First-principles data

LiHfTiO₄ [Imma] was studied in r2SCAN, where its magnetization M equals 0.00 μB per atom. Within r2SCAN, NbNi₂Si₂ [I4/mmm] is found to have a magnetization M of 0.00 μB per atom. BaRu2B2 [I4/mmm] was studied in r2SCAN, where its magnetization M equals 0.00 μB per atom. Hf₂SnO₆ [Pnnm] was studied in r2SCAN, where its magnetization M equals 0.00 μB per atom. Zn2V2O7 [P-31m] was studied in r²SCAN+rVV10, where its magnetization M equals 0.00 μB per atom. Within r²SCAN+rVV10, Fr₂LiOs(CN)₆ [Fm3̄m] is found to have a magnetization M of 0.06 μB per atom. Mn₃Fe₂Se₆ [P3̄m1] was studied in r2SCAN, where its magnetization M equals 0.00 μB per atom. Mg₂ScAlTe₅ [P3m1] was studied in r2SCAN, where its magnetization M equals 0.00 μB per atom.